Na₈Ti₃SnO₁₂ (C2), at 4 GPa | DFT-PBEsol | computed energy band gap: 3.08 eV
VZrRuN₃ (P6̄) | vdW-DF-C09 | computed energy band gap: 0.00 eV
GaAlN₂ (P3m1), -1.2% (0001) biaxial strain | DFT-PBEsol | computed energy band gap: 2.63 eV
CdGeAs₄P₂ (P6̄m2), at 3 GPa | revPBE | computed energy band gap: 0.00 eV
La2FeScO6 (R-3) | r2SCANh (remark: not the ground state) | computed energy band gap: 2.94 eV
NbMoCN (P3m1), +2% uniaxial deformation along [11̄00] | DFT (LDA) | computed energy band gap: 0.00 eV
Hf₃NbN₄ (C2/m), (010) in-plane biaxial strain of +2.4%, no out-of-plane cell relaxation | DFT-PBE | computed energy band gap: 0.00 eV
Ge₂STe (Cm), at 4 GPa | DFT-PBEsol | computed energy band gap: 0.00 eV
LiCuH₂ (P4/mmm) | DFT (LDA) | computed energy band gap: 0.00 eV
Ga₂AlAs₃ (P4̄m2), +1.5% (110) biaxial strain | DFT-PBEsol | computed energy band gap: 0.60 eV
rutile GeO₂ (P4₂/mnm) | GW (G0W0 from PBE) | computed energy band gap: 3.63 eV; vs measured: band gap 4.68 eV (rutile)
MgCdS₂ (R3̄m), at 8 GPa | r2SCAN+D3(BJ) | computed energy band gap: 2.04 eV
In2AlPAs2 (Cm), at 1.5 GPa | HSE06@PBE | computed energy band gap: 1.71 eV
W₂Se₃S (Cm) | GW (G0W0 from PBE) | computed energy band gap: 1.43 eV
Li₈HfO₆ (R3̄), at 2.5 GPa | vdW-DF-cx | computed energy band gap: 5.51 eV
InAlN2 (P3m1), +2% uniaxial strain along [0001], other dimensions held | HSE06@PBE | computed energy band gap: 1.72 eV; vs measured: Al0.5In0.5N (alloy, wurtzite, P63mc): optical gap 2.56 eV (film, sputtered on sapphire, degenerate n-type 10^20-10^21 cm-3, Burstein-Moss shifted)
MoReSe₂Te₂ (P3m1) | LDA (VWN) | computed energy band gap: 0.00 eV
Ga₂NP (Cm), -1% uniaxial deformation along [100] | DFT-PBEsol | computed energy band gap: 0.00 eV
In₂Al₂BAs₅ (Cm) | HSE06@PBE | computed energy band gap: 1.05 eV
Ba₂SrCaTi₄O₁₂ (I4/mmm) | PBE0 | computed energy band gap: 4.12 eV
RbY₂CuS₄ (Cmcm) | r2SCANh | computed energy band gap: 1.80 eV
CGeSi₄ (Imm2), +1.5% uniaxial deformation along [100] | GFN1-xTB (tight binding) | computed energy band gap: 0.00 eV
CSnO₄ (C2) | DFT-PBEsol | computed energy band gap: 1.35 eV
Al₃PAsSb (P3m1) | PBEsol0 | computed energy band gap: 1.68 eV